Simulation summary

BLYP gives intermetallic Sc4IrCoNi2 (R-3m) a calculated band gap of 0.00 eV. r2SCAN+D3(BJ) predicts that the N_{S} defect (site 4 of 6) in ZrSn4S6Se4 (P3m1) (sublattice concentration 1/18) has a total magnetic moment per cell of 1 μB and a highest spin magnetic moment among all atomic sites of 0.778 μB.